Calculations on an O atom (neighbours Ga at 1.84 Å (which has 4 O), In at 2.09 Å (4 O), In at 2.14 Å (5 O); 2.75 Å from the defect) at an O vacancy (charge +2; the missing O was bonded to 2 In and 1 Ga; nearest metals In at 2.1 Å, In at 2.3 Å, Ga at 2.7 Å, Ga at 3.3 Å and Ga at 3.9 Å) in low-density amorphous InGaZnO4 (4.75 g/cm³) with HSE06 on r2SCAN geometries (remark: such values missed their lab check; a learned potential made the glass) yield a ¹⁷O quadrupole coupling C_Q (eQV_zz/h) of 6.42 MHz and an electric-field-gradient (EFG) asymmetry η of 0.34.
Calculations on an O atom (bonded to 2 In and 1 Ga at 1.84 to 2.23 Å) in amorphous oxide with a metal composition of In:Ga:Zn = 2:2:1 (quenched, defect-free, sample ID 8) with r2SCAN with semicore states (remark: such values missed their lab check; a learned potential made the glass) yield a ¹⁷O quadrupole coupling C_Q (eQV_zz/h) of 3.10 MHz.